Simulation summary

scheelite-type barium tungsten oxide, initial structure: C2/c | r2SCAN | ν_VRH: 0.319 | aggregate compressional wave velocity VP: 3.946 km s⁻¹ | aggregate shear-wave velocity VS: 2.033 km s⁻¹ | Debye temperature from elastic constants: 264.3 K
Sc4SnTe3 (space group Pm-3m), on the lattice of Sc4GeTe3 | PBEsol | ν_VRH: 0.297 | aggregate compressional wave velocity VP: 4.776 km s⁻¹ | aggregate shear-wave velocity VS: 2.564 km s⁻¹ | Debye temperature from elastic constants: 298.0 K
fluorite-type magnesium difluoride | r2SCAN | ν_VRH: 0.346; vs experiment: MgF2 (P42/mnm): Poisson's ratio = 0.269
cubic Cs2RbIrO6 (space group Fm-3m) | PBEsol | ν_VRH: 0.328 | aggregate compressional wave velocity VP: 3.219 km s⁻¹ | aggregate shear-wave velocity VS: 1.628 km s⁻¹ | Debye temperature from elastic constants: 203.8 K